Computed values

1. monoclinic HgZn2Te3 (space group Pm), Al_Zn (site 4 of 4), 1/8 substitution: PET-MAD-S 1.6 (machine-learned potential) substitution energy 0.18 eV
2. monoclinic SnPtS3Se (space group C2/m), S_Se⁰, 48 atoms/cell: HSE06 mean outward shift of the defect site's first shell of neighbours -0.021 Å, largest shift of a host atom 0.032 Å
3. zinc-blende beryllium sulfide, Rh_Be, 1/27 substitution: HSE06 theoretical gap between filled and empty levels 1.696 eV, net spin moment of the cell 3 μB, largest spin moment on one atom 1.674 μB
4. hexagonal Au2Ga2Sb (space group P63/mmc): r2SCAN density of states within about 0.4 eV of the Fermi level 0.342 states/eV per atom
5. (11-20)-oriented rhombohedral CoPdGe2Si2 surface (space group R3m), 5.9 Å thick film: HSEsol (remark: doubtful: it includes the strain energy of another functional's geometry) surface energy 1.41 J/m²
6. Ca4Mg3 (space group R-3): PBEsol elastic constant C33 52.68 GPa, elastic constant C44 9.38 GPa, Poisson's ratio (Hill average) 0.313, longitudinal speed of sound in a polycrystal 4.677 km/s, transverse speed of sound in a polycrystal 2.438 km/s, elastic Debye temperature 256.7 K
7. (100)-oriented tetragonal CdZn2SeTe2 surface (space group I-4m2), 10.7 Å thick film: HSEsol theoretical smallest direct gap 2.002 eV
8. cubic CoCuAl2 (space group Fm-3m), Ni_Cu, 1/8 substitution: r2SCAN substitution energy -0.99 eV